Calculated properties

Q: What does r²SCAN give for the (31-1) surface of Fe8Ga2Si (C2/m)?
A: The surface energy per unit area is 1.97 J/m^2.

Task: estimate the r2SCAN+U result for the (110) surface of Ba2NiUO6 (Fm-3m).
Answer: surface energy per unit area 0.97 J/m^2

Q: What does r²SCAN give for the (210) perovskite barium tin oxide surface?
A: The surface energy per unit area is 1.41 J/m^2.

Q: What does r2SCAN+rVV10 give for the (01-12) surface of Sb3Te2 (R-3m) (remark: perhaps lowered by a distortion)?
A: The surface energy per unit area is 0.41 J/m^2.

Q: What does r²SCAN give for the (001) surface of Ti4Os5Al (P4/mmm)?
A: The surface energy per unit area is 2.96 J/m^2.

Q: What does r²SCAN give for the (111̄) monoclinic Sr₂Ca(BO₃)₂ surface (C2/c)?
A: The surface energy per unit area is 0.85 J/m^2.

Task: estimate the r2SCAN+rVV10 result for the (110) β-Ti₃Au surface (Pm3̄n).
Answer: surface energy per unit area 2.59 J/m^2

Task: estimate the r2SCAN+rVV10 result for the (101) surface of BiScO4 (P2/c).
Answer: surface energy per unit area 1.27 J/m^2

Q: What does r²SCAN give for the (103) surface of Mg2ZnO3 (Immm)?
A: The surface energy per unit area is 0.99 J/m^2.

Task: estimate the r²SCAN result for the (110) tetragonal FeAl₃Si₂ surface (I4cm) (no spin).
Answer: surface energy per unit area 1.29 J/m^2

Q: What does r²SCAN give for the (213̄4) rhombohedral Y₃InO₆ surface (R3̄)?
A: The surface energy per unit area is 1.33 J/m^2.

Task: estimate the r²SCAN result for the (332) surface of Hf2Ge (I4/mcm).
Answer: surface energy per unit area 2.13 J/m^2

Q: What does r2SCAN+rVV10 give for the (103) tetragonal CdIn₂GeAs₄ surface (I4̄2m)?
A: The surface energy per unit area is 0.76 J/m^2.

Q: What does r2SCAN+rVV10 give for the (111) surface of Ca2Au3In5 (Cmc21)?
A: The surface energy per unit area is 1.02 J/m^2.

Q: What does r²SCAN give for the (110) orthorhombic MgZn₂BeO₄ surface (Pmn2₁)?
A: The surface energy per unit area is 1.23 J/m^2.

Q: What does r2SCAN+rVV10 give for the (001) monoclinic Rb₂Hg₃Sn₂S₈ surface (P2₁/c)?
A: The surface energy per unit area is 0.24 J/m^2.